Q: What does r²SCAN+rVV10 give for one Ne atom on free-standing monolayer 1H-WS2 with a vacancy of one W and three of its S neighbours (cut from the upper face) (at the transition state for permeation) (remark: the defect has reconstructed, with an atom moved to another site)?
A: The widening of the opening (mean in-plane move of the nearest S atoms away from the guest) is 0.43 Å, the largest displacement of an atom of the sheet is 1.08 Å, the deformation energy of the sheet is 1.56 eV and the net spin moment is 0.00 μB.